{"formula": "C32H26Mn2N4O10", "sg": "P-1, #2", "xc": "r2SCAN+rVV10", "computed least direct gap [eV]": 1.15}
{"formula": "Na6FeF8", "sg": "Immm", "xc": "HSE06", "computed least direct gap [eV]": 3.77}
{"formula": "cesium samarium plutonium sulfide (Cs3Sm3PuS8)", "sg": "R-3m, #166", "xc": "HSE06", "remark": "4f levels left out", "computed least direct gap [eV]": 2.09}
{"formula": "cesium sodium tin fluoride (CsNaSnF6)", "sg": "Pbcn, #60", "xc": "HSE06", "computed least direct gap [eV]": 7.84, "computed band gap with spin-orbit coupling [eV]": 7.84, "computed least direct gap with spin-orbit coupling [eV]": 7.84}
{"formula": "potassium mercury selenide (K6HgSe4)", "sg": "P63mc, #186", "xc": "HSE06", "computed least direct gap [eV]": 2.25, "computed band gap with spin-orbit coupling [eV]": 2.17, "computed least direct gap with spin-orbit coupling [eV]": 2.17}
{"formula": "Tl3MoBr2Cl6", "sg": "P-1, #2", "xc": "HSE06", "computed least direct gap [eV]": 1.39}
{"formula": "MgB9N", "sg": "R-3m, #166", "xc": "GW (G0W0 from r2SCAN)", "computed least direct gap [eV]": 2.73, "quasiparticle weight at valence top": 0.80, "quasiparticle weight at conduction bottom": 0.82}
{"formula": "NaCd2ZnF8", "sg": "Cmmm", "xc": "r2SCAN", "computed least direct gap [eV]": 0.12}